Simulation summary

| formula | space group | system | theory | remark | result |
|---|---|---|---|---|---|
| tetragonal LaC<sub>2</sub> | - | (110) surface plane, slab thickness = 13.8 Å | optB88-vdW | - | electronic DOS in a window of about ±0.2 eV centered on the Fermi energy 0.313 states/eV per atom |
| B1 ZrN | - | (001) surface plane, slab thickness = 4.6 Å | LDA | - | electronic DOS in a window of about ±0.2 eV centered on the Fermi energy 0.457 states/eV per atom |
| NbTi | Cmmm | (100) surface, 4.8 Å film | PBEsol | - | electronic DOS in a window of about ±0.2 eV centered on the Fermi energy 1.488 states/eV per atom |
| orthorhombic HfW | #65 | (100) surface plane, slab thickness = 10.0 Å | r2SCAN | - | electronic DOS in a window of about ±0.2 eV centered on the Fermi energy 1.263 states/eV per atom |
| orthorhombic ordered NbAs<sub>0.5</sub>P<sub>0.5</sub> | #44 | (010) surface plane, slab thickness = 6.8 Å | PBEsol | - | electronic DOS in a window of about ±0.2 eV centered on the Fermi energy 0.640 states/eV per atom |
| hexagonal Sc<sub>2</sub>Al | #194 | - | PBEsol | - | electronic DOS in a window of about ±0.2 eV centered on the Fermi energy 1.311 states/eV per atom |
| tetragonal CuAuSn | #139 | (001) surface plane, slab thickness = 19.4 Å | PBE | - | electronic DOS in a window of about ±0.2 eV centered on the Fermi energy 0.442 states/eV per atom |
| monoclinic MoReS<sub>4</sub> | #8 | - | LDA | - | electronic DOS in a window of about ±0.2 eV centered on the Fermi energy 0.418 states/eV per atom |
| monoclinic PtCu<sub>3</sub> | #10 | (100) surface plane, slab thickness = 8.4 Å | r2SCAN | - | electronic DOS in a window of about ±0.2 eV centered on the Fermi energy 0.435 states/eV per atom |
| CrB-type CaSi | - | (001) surface plane, slab thickness = 7.7 Å | r2SCAN+D3(BJ) | - | electronic DOS in a window of about ±0.2 eV centered on the Fermi energy 0.431 states/eV per atom |
| Ge5Si2C | P3m1 | - | PBEsol | doubtful | electronic DOS in a window of about ±0.2 eV centered on the Fermi energy 0.114 states/eV per atom |
| tetragonal Zr<sub>2</sub>N | #136 | (100) surface plane, slab thickness = 8.1 Å | PBEsol | - | electronic DOS in a window of about ±0.2 eV centered on the Fermi energy 1.048 states/eV per atom |
| Pt2GeSi | Pmc21 | (010) surface, 12.2 Å film | LDA | - | electronic DOS in a window of about ±0.2 eV centered on the Fermi energy 0.478 states/eV per atom |
| 1T-PtSSe | - | sheet, 5L | PBE+D3(BJ) | doubtful | electronic DOS in a window of about ±0.2 eV centered on the Fermi energy 0.165 states/eV per atom |
| IrCoAl2 | Fm-3m | (110) surface, 8.3 Å film | PBEsol | - | electronic DOS in a window of about ±0.2 eV centered on the Fermi energy 0.621 states/eV per atom |
| Pt2SSeTe2 | P3m1 | - | PBE+D3(BJ) | - | electronic DOS in a window of about ±0.2 eV centered on the Fermi energy 0.323 states/eV per atom |
| WGeSi | P4/mmm | - | WC | - | electronic DOS in a window of about ±0.2 eV centered on the Fermi energy 0.186 states/eV per atom |
| orthorhombic IrSi | - | (100) surface plane, slab thickness = 5.6 Å | PBEsol | - | electronic DOS in a window of about ±0.2 eV centered on the Fermi energy 0.843 states/eV per atom |
| TaMo<sub>3</sub>N<sub>4</sub> | - | (10-10) film, approximately 7 Å thick, with C on the outermost N sites | PBE | - | electronic DOS in a window of about ±0.2 eV centered on the Fermi energy 0.518 states/eV per atom |
| orthorhombic PdCuSn<sub>2</sub> | #58 | - | RPBE | - | electronic DOS in a window of about ±0.2 eV centered on the Fermi energy 0.342 states/eV per atom |
| monoclinic TiGeSi | #15 | (001) surface plane, slab thickness = 6.5 Å | PBEsol | - | electronic DOS in a window of about ±0.2 eV centered on the Fermi energy 0.953 states/eV per atom |
| orthorhombic NiZnAs<sub>2</sub>Te<sub>2</sub> | #31 | (100) surface plane, slab thickness = 8.7 Å | PBE | - | electronic DOS in a window of about ±0.2 eV centered on the Fermi energy 0.243 states/eV per atom |
| orthorhombic LiAuAsCl | #59 | (010) surface plane, slab thickness = 14.3 Å | r2SCAN+SOC | - | electronic DOS in a window of about ±0.2 eV centered on the Fermi energy 0.138 states/eV per atom |
| tetragonal Na<sub>2</sub>Au | #140 | (100) surface plane, slab thickness = 11.1 Å | r2SCAN+SOC | doubtful | electronic DOS in a window of about ±0.2 eV centered on the Fermi energy 0.338 states/eV per atom |
| TaNbC | - | (11-20) film, approximately 9 Å thick, with W on the outermost Ta sites | r2SCAN | - | electronic DOS in a window of about ±0.2 eV centered on the Fermi energy 0.646 states/eV per atom |
| orthorhombic TiNbSi<sub>4</sub> | #38 | (010) surface plane, slab thickness = 5.3 Å | PBEsol | - | electronic DOS in a window of about ±0.2 eV centered on the Fermi energy 0.657 states/eV per atom |
| rhombohedral CuInO<sub>2</sub> | #160 | (11-20) surface plane, slab thickness = 5.2 Å | vdW-DF-cx | - | electronic DOS in a window of about ±0.2 eV centered on the Fermi energy 0.781 states/eV per atom |
| rhombohedral Mn<sub>2</sub>NiAuSb<sub>2</sub> | #160 | (11-20) surface plane, slab thickness = 4.3 Å | PBE | doubtful | electronic DOS in a window of about ±0.2 eV centered on the Fermi energy 0.298 states/eV per atom; spin polarization ratio near the Fermi energy 74.81 % |
| orthorhombic Ta<sub>6</sub>CN<sub>5</sub> | #38 | (010) surface plane, slab thickness = 13.7 Å | PBE | - | electronic DOS in a window of about ±0.2 eV centered on the Fermi energy 0.321 states/eV per atom |
| PtPd3Ni2Si3 | Amm2 | - | PBEsol | - | electronic DOS in a window of about ±0.2 eV centered on the Fermi energy 0.217 states/eV per atom; G<sub>H</sub> 68.57 GPa; polycrystalline Young's modulus (Hill) 185.6 GPa |
| monoclinic ordered FeGe<sub>0.5</sub>Si<sub>0.5</sub> | #4 | (100) surface plane, slab thickness = 4.6 Å | PBE | - | electronic DOS in a window of about ±0.2 eV centered on the Fermi energy 0.666 states/eV per atom; spin polarization ratio near the Fermi energy -31.42 %; largest atomic spin magnetic moment 2.029 μB |
| orthorhombic WMo<sub>2</sub> | #69 | - | PBE | - | electronic DOS in a window of about ±0.2 eV centered on the Fermi energy 0.574 states/eV per atom |